r2SCAN + spin-orbit coupling run on C8H8N2O2S4Zn (P-1, #2) finished: spin splitting of the valence band = 0.00 meV, valence-band spin-splitting constant = 0.00 eV Å, conduction-band spin splitting = 0.00 meV, k-linear conduction-band spin-splitting coefficient = 0.00 eV Å
r2SCAN + spin-orbit coupling run on Ca1 Cl5 Cu1 K2 (Cmc21, #36) finished: spin splitting of the valence band = 24 meV, valence-band spin-splitting constant = 0.28 eV Å, conduction-band spin splitting = 0.00 meV
r2SCAN + spin-orbit coupling run on Na1 S3 Ta1 (C2/c, #15) finished: spin splitting of the valence band = 0.00 meV, valence-band spin-splitting constant = 0.00 eV Å, conduction-band spin splitting = 0.00 meV, k-linear conduction-band spin-splitting coefficient = 0.00 eV Å
r2SCAN + spin-orbit coupling run on Ca2Ge(PO4)2·2H2O (P-1, #2) finished: spin splitting of the valence band = 0.00 meV, valence-band spin-splitting constant = 0.00 eV Å, conduction-band spin splitting = 0.00 meV, k-linear conduction-band spin-splitting coefficient = 0.00 eV Å
r2SCAN + spin-orbit coupling run on Cs2 In1 Sb1 (Amm2, #38) finished: spin splitting of the valence band = 130 meV, conduction-band spin splitting = 62 meV
r2SCAN + spin-orbit coupling run on F4 K2 O2 W1 (C2/m, #12) finished: spin splitting of the valence band = 0.00 meV, valence-band spin-splitting constant = 0.00 eV Å, conduction-band spin splitting = 0.00 meV, k-linear conduction-band spin-splitting coefficient = 0.00 eV Å
r2SCAN + spin-orbit coupling run on O28 S8 Sr2 Ti1 (P21/c, #14) finished: spin splitting of the valence band = 0.00 meV, valence-band spin-splitting constant = 0.00 eV Å, conduction-band spin splitting = 0.00 meV, k-linear conduction-band spin-splitting coefficient = 0.00 eV Å
r2SCAN + spin-orbit coupling run on As1 Ca4 I1 Se2 (P2/m, #10) finished: spin splitting of the valence band = 0.00 meV, valence-band spin-splitting constant = 0.00 eV Å, conduction-band spin splitting = 0.00 meV, k-linear conduction-band spin-splitting coefficient = 0.00 eV Å